1. dolomite (CaMg(CO3)2): r2SCAN meta-GGA (remark: of the electrons alone, at long wavelengths) birefringence Δn 0.171; vs experiment: size of the birefringence 0.179 (dolomite, at 589 nm)
2. CaWO4 (space group I41/a, #88): r2SCAN meta-GGA (remark: of the electrons alone, at long wavelengths) birefringence Δn 0.0113; vs experiment: size of the birefringence 0.016 (scheelite, at 589 nm, natural)
3. BaSO4 (space group Pnma): r2SCAN meta-GGA (remark: of the electrons alone, at long wavelengths) birefringence Δn 0.0149; vs experiment: size of the birefringence 0.012 (baryte, single crystal, at 589 nm)
4. BiNbO4 (space group Pnna): r2SCAN meta-GGA (remark: of the electrons alone, at long wavelengths) birefringence Δn 0.0811
5. lawrencite (FeCl2) (space group R-3m): PBEsol+U (remark: of the electrons alone, at long wavelengths, on the crystal relaxed again in that) birefringence Δn 0.302
6. montebrasite (LiAl(PO4)(OH)): r2SCAN meta-GGA (remark: of the electrons alone, at long wavelengths) birefringence Δn 0.0282
7. sapphire (Al2O3): r2SCAN meta-GGA (remark: of the electrons alone, at long wavelengths) birefringence Δn 0.00835; vs experiment: size of the birefringence 0.0081 (sapphire, single crystal, at 600 nm)
8. NH6AsO4 (space group I-42d, #122): r2SCAN meta-GGA (remark: of the electrons alone, at long wavelengths) birefringence Δn 0.0873
9. ferroelectric LiNbO3 (space group R3c): r2SCAN meta-GGA (remark: of the electrons alone, at long wavelengths) birefringence Δn 0.0608; vs experiment: size of the birefringence 0.09 (single crystal, at 589 nm)
10. BiTaO4 (space group Pnna): r2SCAN meta-GGA (remark: of the electrons alone, at long wavelengths) birefringence Δn 0.0629
11. Ba2TiGe2O8 (space group Cmm2): r2SCAN meta-GGA (remark: of the electrons alone, at long wavelengths) birefringence Δn 0.0335
12. BaSm2ZnO5 (space group Pnma, #62): r2SCAN meta-GGA (remark: of the electrons alone, at long wavelengths) birefringence Δn 0.0279